Calculated properties

formula; symmetry; system; method; remark; result
baddeleyite-type hafnia; -; Hf-site Be, total spin moment of 0 μB in the 0 charge state and 1 μB in the -1 charge state, with a metastable structure in the -1 charge state; DD-r2SCAN + one-dimensional multiphonon theory with HSE06 coupling; "it has rearranged away from the named sites; the same atoms are lower as another defect; one charge is never the lowest (negative U); the carrier changes its orbital on the way; one vibration describes it poorly; the host also self-traps holes; other routes probably dominate; such values missed their lab check badly, and real capture can be far faster"; σp(T = 300 K) for direct multiphonon capture of a hole at a defect of charge -1 7.8e-24 cm²
wurtzite gallium nitride; P6_3mc; Ga-site In adjacent to a N vacancy, total spin moment of 1 μB in the +2 charge state and 0 μB in the +1 charge state; HISS + one-dimensional multiphonon theory with HSE06 coupling; such values missed their lab check badly, and real capture can be far faster; σp(T = 300 K) for direct multiphonon capture of a hole at a defect of charge +1 4e-19 cm²
B4 zinc oxide; -; Zn-site Pd, total spin moment of 3 μB in the +1 charge state and 2 μB in the 0 charge state; DD-r2SCAN + one-dimensional multiphonon theory with HSE06 coupling; "from an extrapolated curve; other routes probably dominate; such values missed their lab check badly, and real capture can be far faster"; direct MPE electron capture cross section at 300 K (initial charge +1) 4.4e-20 cm²
beta-gallium(III) oxide; C2/m; Ga vacancy, Ga site, CN = 4 (O), d_avg = 1.84 Å, M = 1 μB (q = 0), 2 μB (q = -1), metastable at q = 0; HSE06 + one-dimensional multiphonon theory; "one charge is never the lowest (negative U); may be a broken-symmetry spin state; the carrier changes its orbital on the way; the host also self-traps holes; from an extrapolated curve; other routes probably dominate; such values missed their lab check badly, and real capture can be far faster"; "σp(T = 300 K) for direct multiphonon capture of a hole at a defect of charge -1 9.9e-15 cm²; σp(T = 150 K) for direct multiphonon capture of a hole at a defect of charge -1 2.2e-14 cm²; σp(T = 450 K) for direct multiphonon capture of a hole at a defect of charge -1 5.8e-15 cm²; hole capture coefficient Cp at 300 K by direct multiphonon capture, initial charge state -1 6e-08 cm³/s; local Arrhenius activation energy of the cross-section for capturing a hole at charge -1, near 300 K -0.03 eV"
4H-silicon carbide; -; Mo interstitial, total spin moment of 2 μB in the +2 charge state and 1 μB in the +1 charge state; HSE06 + one-dimensional multiphonon theory; "the spin is unsure; the carrier changes its orbital on the way; from an extrapolated curve; such values missed their lab check badly, and real capture can be far faster"; "σp(T = 300 K) for direct multiphonon capture of a hole at a defect of charge +1 5.3e-20 cm²; σp(T = 150 K) for direct multiphonon capture of a hole at a defect of charge +1 7.4e-21 cm²; σp(T = 450 K) for direct multiphonon capture of a hole at a defect of charge +1 1.7e-19 cm²; hole capture coefficient Cp at 300 K by direct multiphonon capture, initial charge state +1 4.8e-13 cm³/s; local Arrhenius activation energy of the cross-section for capturing a hole at charge +1, near 300 K 0.07 eV"
alpha-quartz silica; P3_221; N interstitial, total spin moment of 1 μB in the -2 charge state and 0 μB in the -3 charge state, with a metastable structure in the -2 charge state; r2SCAN + one-dimensional multiphonon theory with HSE06 coupling; "one charge is never the lowest (negative U); an unsure charge correction; one vibration describes it poorly; the repulsion is overstated; such values missed their lab check badly, and real capture can be far faster"; direct MPE electron capture cross section at 300 K (initial charge -2) 2.5e-23 cm²
InGaZnO4 (IGZO); P2/m; oxygen divacancy, cation-ordered structure, O site coordinated by 1 Ga + 3 In (mean distance 2.15 Å) and O site coordinated by 1 Ga + 3 In (mean distance 2.15 Å), total magnetic moment 1 μB for q = +3 and 0 μB for q = +2; HISS + one-dimensional multiphonon theory with HSE06 coupling; "one charge is never the lowest (negative U); an unsure charge correction; from an extrapolated curve; near or past the s-wave limit, so it only shows fast capture; such values missed their lab check badly, and real capture can be far faster"; direct MPE electron capture cross section at 300 K (initial charge +3) 1e-14 cm²
wurtzite aluminum nitride; P6_3mc; Al-site Ca, total spin moment of 2 μB in the +1 charge state and 1 μB in the 0 charge state; HSE06 + one-dimensional multiphonon theory; "the carrier changes its orbital on the way; from an extrapolated curve; such values missed their lab check badly, and real capture can be far faster"; "σp(T = 300 K) for direct multiphonon capture of a hole at a defect of charge 0 3.3e-15 cm²; σp(T = 150 K) for direct multiphonon capture of a hole at a defect of charge 0 4.9e-15 cm²; σp(T = 450 K) for direct multiphonon capture of a hole at a defect of charge 0 2.5e-15 cm²; hole capture coefficient Cp at 300 K by direct multiphonon capture, initial charge state 0 3.1e-08 cm³/s; local Arrhenius activation energy of the cross-section for capturing a hole at charge 0, near 300 K -0.02 eV"
zinc-blende SiGe; F-43m; B on Si's site next to a vacancy of Ge, an ordered alloy, net spin 1 μB at charge 0 and 0 μB at charge -1; HISS + one-dimensional multiphonon theory with HSE06 coupling; "the same atoms are lower as another defect; the spin is unsure; such values missed their lab check badly, and real capture can be far faster"; direct MPE electron capture cross section at 300 K (initial charge 0) 7e-23 cm²
diamond cubic Si; Fd-3m; Pt on Si's site next to Sn on Si's site, net spin 1 μB at charge +1 and 0 μB at charge 0; HISS + one-dimensional multiphonon theory with HSE06 coupling; "the spin is unsure; from an extrapolated curve; such values missed their lab check badly, and real capture can be far faster"; σp(T = 300 K) for direct multiphonon capture of a hole at a defect of charge 0 1.4e-16 cm²
α-Al2O3; R-3c; P on O's site, net spin 0 μB at charge +1 and 1 μB at charge 0; DD-r2SCAN + one-dimensional multiphonon theory with HSE06 coupling; "a lower electronic state was found; one vibration describes it poorly; other routes probably dominate; such values missed their lab check badly, and real capture can be far faster"; direct MPE electron capture cross section at 300 K (initial charge +1) 9.5e-20 cm²
diamond-cubic germanium; Fd-3m; substitutional Hg dopant, total spin moment of 1 μB in the -1 charge state and 0 μB in the -2 charge state; DD-r2SCAN + one-dimensional multiphonon theory with HSE06 coupling; "other routes probably dominate; such values missed their lab check badly, and real capture can be far faster"; direct MPE electron capture cross section at 300 K (initial charge -1) 3.5e-23 cm²
β-silicon nitride; -; Si-site Au, total spin moment of 0 μB in the -1 charge state and 1 μB in the -2 charge state, with a metastable structure in the -1 charge state; r2SCAN + one-dimensional multiphonon theory with HSE06 coupling; "a lower electronic state was found; from an extrapolated curve; other routes probably dominate; such values missed their lab check badly, and real capture can be far faster"; σp(T = 300 K) for direct multiphonon capture of a hole at a defect of charge -2 8.3e-18 cm²
hexagonal lanthana; P-3m1; La-site Mn, total spin moment of 3 μB in the +1 charge state and 4 μB in the 0 charge state, with a metastable structure in the +1 charge state; DD-r2SCAN + one-dimensional multiphonon theory with HSE06 coupling; "one charge is never the lowest (negative U); may be a broken-symmetry spin state; the host also self-traps holes; from an extrapolated curve; such values missed their lab check badly, and real capture can be far faster"; σp(T = 300 K) for direct multiphonon capture of a hole at a defect of charge 0 8.1e-15 cm²
HfSiO4; I41/amd; interstitial H, net spin 0 μB at charge +1 and 1 μB at charge 0; r2SCAN + one-dimensional multiphonon theory with HSE06 coupling; "one charge is never the lowest (negative U); the carrier changes its orbital on the way; one vibration describes it poorly; such values missed their lab check badly, and real capture can be far faster"; σp(T = 300 K) for direct multiphonon capture of a hole at a defect of charge 0 3.4e-17 cm²